Within RPBE, a single Nb atom adsorbed on Ir(100) (remark: the same calculation in r2SCAN+rVV10 missed its lab check on metal adatoms) is found to have an energy of adsorption from the free atom (negative for stable adsorption) of -7.515 eV.
Ar trapped at a vacancy of Al in Ru2Al3 in I4/mmm (the lowest of the inequivalent Al sites) was studied in r2SCAN+rVV10 on rescaled r2SCAN geometries (remark: not checked against measurements; the small cell strains the interstitial, raising its energy), where its log10 of the vacancy-to-host-atom ratio at which half of the argon is trapped at 100 °C equals -75.7, its log10 of the vacancy-to-host-atom ratio at which half of the argon is trapped at 400 °C equals -42.4 and its log10 of the vacancy-to-host-atom ratio at which half of the argon is trapped at 800 °C equals -26.9.
one cobalt adatom on a 1×1 commensurate ruthenium overlayer two atomic layers thick on Cu(111) was studied in transition-state theory on PBEsol (remark: not checked against measurements; the adatom is partly embedded, or the surface buckles under it; probably depends on the cell's size; the added element's arrangement is assumed; the prefactor is assumed, and may be tenfold off), where its exchange rate per path with a surface atom at 25 °C equals 9.9e-12 s⁻¹, its exchange rate per path with a surface atom at 100 °C equals 5.2e-07 s⁻¹, its exchange rate per path with a surface atom at 250 °C equals 0.13 s⁻¹ and its exchange rate per path with a surface atom at 400 °C equals 120 s⁻¹.
Within LAK on r2SCAN geometries, a Ga atom (neighbours O at 1.77, 1.78 and 1.78 Å; nearest metal Ga at 3.05 Å; 2.4 Å from the defect) at an O vacancy (charge +2; the missing O was bonded to 1 In, 1 Ga and 1 Zn; nearest metals In at 2.1 Å, Ga at 2.4 Å, Zn at 2.7 Å, Ga at 3.6 Å and Ga at 3.7 Å) in amorphous InGaZnO4 (cooled at 3 K/ps) (remark: such values missed their lab check; a learned potential made the glass; includes a lasting rearrangement of the glass) is found to have a gallium-71 quadrupolar coupling C_Q of 60.4 MHz and an asymmetry ηQ of the quadrupole coupling tensor of 0.14.
Within HSE06 ΔSCF on r2SCAN geometries, a hydroxyl's O at interstitial H (charge +1) in amorphous In-Ga-Zn oxide (In:Ga:Zn = 1:4:1) (remark: a learned potential made the glass; without the cell's charged background, about 0.2 eV higher per unit of positive charge; some sites include a lasting rearrangement of the glass) is found to have a mean O 1s binding-energy shift of the 3 sites coordinated by 1 In and 2 Ga, referenced to the mean for O in the defect-free film of 1.49 eV and a mean shift in O 1s core-electron binding energy (ΔCEBE) across the 4 sites whose first coordination shell is 1 In, 1 Ga and 1 Zn, measured from the O average in the defect-free film of 1.55 eV.
Within PBEsol on rescaled r2SCAN geometries, O bound to the Ti vacancy in intermetallic RuTi in Pm-3m (O next to 1 Ru and 4 Ti, one Ru atom moved from its own site to a site of Ti, including the vacancy's formation, O taken from H2O with release of H2, removed Ti referred to the pure element) (remark: not checked against measurements) is found to have an energy of solution ΔE_sol (ZPE not included) of 3.44 eV and a dissolution energy with r2SCAN zero-point correction of 3.23 eV.
Within r2SCAN+rVV10, an antipolar o-ZrO2 (001) film (Pbca, freestanding, 6 cation layers thick) (indexed on a 10.1 × 5.3 × 5.1 Å cell, bare, doped with 2 Gd for Zr and 1 O vacancy per 53 Å² cell, dopants in the second cation layer) (remark: this method missed its lab check; the doped film is only metastable with the dopants in the middle; includes a rearrangement of a face with the dopants in the middle) is found to have an E_seg relative to the slab center (negative favors segregation) of -0.609 eV per Gd.
An N atom (bonded to 2 C and Sn; N-C 1.45 Å, N-Sn 2.07 Å) of intact adsorbed Sn(NMe2)4 on distorted cubic TaN(100) without adsorbates (coverage 0.65 per nm²) was studied in r2SCAN ΔSCF on r2SCAN+rVV10 geometries (remark: not checked against measurements; the thin slab distorts; the surface is metastable, as it has a lower form; the slab is probably too thin, so it may be 0.4 eV off; at best metastable, as a reacted form is lower; the hole is probably overscreened in this small cell; a charge-transfer final state, so the main line may lie higher), where its Fermi-referenced nitrogen 1s binding energy plus the adsorbate-free surface's work function, minus the 1s binding energy of nitrogen bonded to 2 C and Sn in gaseous Sn(NMe2)4 equals -1.21 eV and its final-state (screening) part of the N 1s shift (relative to N bonded to 2 C and Sn in gaseous Sn(NMe2)4, after adding the adsorbate-free surface's work function) equals -1.61 eV.